First-principles data

[ωB97X-D3(BJ)] gaseous AgS⁺, triplet, cation of: silver monosulfide: zero-point energy = 0.015 eV, harmonic wavenumber = 244 cm-1
[ωB97X-D3(BJ)] gaseous InCp, name: (cyclopentadienyl)indium: zero-point energy = 2.267 eV
[ωB97X-D3(BJ)] gaseous SF3, name: sulfur trifluoride: zero-point energy = 0.199 eV
[ωB97X-D3(BJ)] gaseous MoO(acac)⁻, singlet, anion of: (acetylacetonato)oxomolybdenum: zero-point energy = 3.098 eV
[ωB97X-D3(BJ)] gaseous Al(NMe2), name: (dimethylamido)aluminium: zero-point energy = 2.231 eV
[ωB97X-D3(BJ)] gaseous Co(EtCp)H⁺, triplet, rearranged, cation of: (ethylcyclopentadienyl)hydridocobalt: zero-point energy = 4.142 eV
[ωB97X-D3(BJ)] gaseous LaCl3(SMe2), name: trichloro(dimethyl sulfide)lanthanum: zero-point energy = 2.197 eV
[ωB97X-D3(BJ)] gaseous SeBr2, name: selenium dibromide: zero-point energy = 0.047 eV
[ωB97X-D3(BJ)] gaseous TeS2⁻, doublet, anion of: tellurium disulfide: zero-point energy = 0.065 eV
[ωB97X-D3(BJ)] gaseous FeI(CO)3⁻, triplet, anion of: tricarbonyliodoiron (remark: a ground state's spin is unsure): zero-point energy = 0.662 eV, lowest harmonic wavenumber = 40 cm-1, highest harmonic wavenumber = 2093 cm-1
[ωB97X-D3(BJ)] gaseous Fe(CO)3(NMe3), name: tricarbonyl(trimethylamine)iron: zero-point energy = 4.013 eV
[ωB97X-D3(BJ)] gaseous CF3I⁻, doublet, anion of: trifluoroiodomethane: zero-point energy = 0.314 eV, lowest harmonic wavenumber = 89 cm-1, highest harmonic wavenumber = 1089 cm-1
[ωB97X-D3(BJ)] gaseous Ni(CO)3(PF3)⁻, doublet, anion of: tricarbonyl(trifluorophosphine)nickel: zero-point energy = 0.869 eV
[ωB97X-D3(BJ)] gaseous Zn(Me-amd)⁺, singlet, cation of: (N,N'-dimethylacetamidinato)zinc: zero-point energy = 3.603 eV
[ωB97X-D3(BJ)] gaseous AsH2Et, name: ethylarsine: zero-point energy = 2.236 eV
[ωB97X-D3(BJ)] gaseous InMe2(nBu), name: butyldimethylindium: zero-point energy = 5.249 eV
[ωB97X-D3(BJ)] gaseous W(C6H6)(CO)3⁻, doublet, anion of: (benzene)tricarbonyltungsten: zero-point energy = 3.372 eV
[ωB97X-D3(BJ)] gaseous AlMe2(SiMe3)⁺, doublet, cation of: dimethyl(trimethylsilyl)aluminium: zero-point energy = 4.972 eV
[ωB97X-D3(BJ)] gaseous InHF2⁻, doublet, anion of: difluorohydridoindium: zero-point energy = 0.216 eV
[ωB97X-D3(BJ)] gaseous XeF4, name: xenon tetrafluoride: zero-point energy = 0.209 eV, lowest harmonic wavenumber = 150 cm-1, highest harmonic wavenumber = 605 cm-1
[ωB97X-D3(BJ)] gaseous BeF2⁺, doublet, cation of: beryllium difluoride: zero-point energy = 0.129 eV
[ωB97X-D3(BJ)] gaseous BiH2⁻, singlet, anion of: bismuth dihydride: zero-point energy = 0.263 eV
[ωB97X-D3(BJ)] gaseous In(Me-amd)⁺, doublet, cation of: (N,N'-dimethylacetamidinato)indium: zero-point energy = 3.524 eV
[ωB97X-D3(BJ)] gaseous GaCl(OH2), name: aquachlorogallium: zero-point energy = 0.682 eV, lowest harmonic wavenumber = 149 cm-1, highest harmonic wavenumber = 3908 cm-1